DFT results

According to r2SCAN meta-GGA, interstitial H near the SiO₂/Si(110) interface (0.0 Å into Si from interface 2, 1 O bond(s) at q = +1, 1 Si bond(s) at q = -1) (remark: one site in one model; a metastable level in HSE06; a charge may be bound only by the small cell; the same calculation in HSE06 missed its lab check) has an E_t − E_v (0/-1), Si of 0.33 eV.